Within r2SCAN ΔSCF, a carbon–silicon defect pair (C_N–Si_B) in c-BN (charge 0, atom: Si with 1 C at 1.69 Å and 3 N at 1.70 Å, part of the defect) (remark: such values missed their lab check; the frozen core may make Si's shifts 10 to 20% too large) is found to have a Si 2p core-level shift with respect to Si_B in the +1 charge state of -1.84 eV, an initial-state contribution to the Si 2p core-level shift relative to substitutional Si on the B site in charge state +1 of -1.74 eV and a core-hole screening contribution to the Si 2p binding-energy shift with respect to substitutional Si_B with charge +1 of -0.10 eV.
antipolar orthorhombic (Pbca) ZrO2 with Ga on 6.25% of the cation sites and compensating vacancies on 1.56% of the O sites (clamped to the polar phase's (111) plane at +2% biaxial strain, in its own lowest orientation, one quasi-random Zr30Ga2O63 cell) was studied in r2SCAN+rVV10, where its unit-cell volume per cation site equals 34.22 Å³ and its average biaxial film stress σf (compressive negative) equals 6.5 GPa.
Within rev-vdW-DF2, CH₃OH* dissociation into CH₃O* + H* on the Ir(111) surface at an acac coverage of 3.1 nm⁻² (1.61 nm² cell, acac: acetylacetonate) (remark: the layer has a lower arrangement that the search missed; the layer rearranges into a higher form than its reference, and a lower one may exist; the search may have missed a lower arrangement of the layer) is found to have an O–H distance in the transition state, breaking bond of 1.35 Å, a magnitude of the imaginary vibrational wavenumber at the saddle point, slab kept rigid of 1085 cm-1, a q_ads(TS), net Bader charge of -0.26 e and a ZPE correction to Ea,fwd of -0.20 eV.
A Si atom (in C8H23N2Si; bonded to 2 H and 2 N, and to 2 Ru of the surface) of reacted SiH2(NEt2)2 (turned into C8H23N2Si (with H from the slab, on Ru)) on Ru(0001) with one fcc-bound H atom per top-layer Ru atom (coverage 0.63 × 10¹⁴ cm⁻²) was studied in PBEsol ΔSCF on r2SCAN+rVV10 geometries (remark: its lab check passed, but had no case like this; other products may be lower), where its Si 2p3/2 core-level binding energy (CLBE, Fermi-level reference, aligned to one measured peak) equals 101.05 eV.
the third transition state for Si–N bond cleavage by aqueous HF₂⁻ in the silicon nitride cluster model Si(NH₂)₂(OH)-NHSiH₃ (2 further explicit waters, etchant at 1 mol/L, associative path; at this point: H transfer) was studied in ωB97M-V/SMD//B3LYP-D4, where its Si–N(leaving group) Wiberg bond index equals 0.48, its IAO atomic charge at the Si centre equals 1.82 e and its IAO atomic charge on the departing N atom equals -1.04 e.
an O vacancy with added N near the interface of amorphous HfO2 on amorphous In3GaZn2O8 (0.5 Å into the amorphous In3GaZn2O8 from interface 2) was studied in r2SCAN meta-GGA (remark: one site in one model; the defect moves or rebonds away from this site; a lower structure may be missing; not checked against measurements), where its energy released on binding a free N atom, with the Fermi level at the valence-band maximum of amorphous In₃GaZn₂O₈ equals 3.29 eV.
Within LAK with a full core hole on r2SCAN geometries, an O atom (neighbours Ga at 1.87 Å (which has 4 O), Ga at 1.88 Å (5 O), Zn at 1.96 Å (3 O)) in amorphous Ga-Zn mixed oxide with a molar Ga-to-Zn ratio of 2:1 (no defects, quench #4, broadening = 1 eV, energy calibrated to expt. ZnO peak) (remark: such values missed their lab check; a learned potential made the glass) is found to have an O K-edge onset energy (σ = 0.25 Mb) of 532.65 eV, a centroid energy of the O K-edge absorption spectrum between 528 and 548 eV of 538.55 eV, an energy of the 1st of 3 peaks in the oxygen K-edge X-ray absorption spectrum of 534.2 eV, an energy of the 2nd of 3 peaks in the O K-edge XANES of 538.0 eV and an O K-edge absorption peak energy (3rd of 3 peaks) of 544.3 eV.
A surface O atom (bonded to Zn, and to Si of the adsorbate; accepting an H bond from O; 0.7 Å above the adsorbate-free surface's top heavy atom) beside reacted Si2Cl6 (split into Cl5Si2 (on O) and Cl (on Zn)) on hydroxyl-covered wurtzite-type ZnO(0001) bearing 5.6 bridge-bonded OH groups per square nanometer (coverage 0.92 × 10¹⁴ cm⁻²) was studied in r2SCAN ΔSCF on r2SCAN+rVV10 geometries (remark: its lab check passed, but had no case like this; the slab has an unscreened polarization field; the slab's own field lowers the top's lines by roughly 0.2 eV against the substrate's; other products may be lower), where its binding energy Eb of the oxygen 1s level with respect to the vacuum level of the surface without adsorbates (calibrated to one measured line) equals 534.18 eV, its O 1s core-level shift with respect to the substrate line equals 0.90 eV and its O 1s initial-state shift vs. the substrate line equals 0.16 eV.